Q: What does MACE-MPA-0 (machine-learned potential) give for Al2 As5 Ga4 N1 (space group #156)?
A: The ΔH_f is -0.27 eV/atom.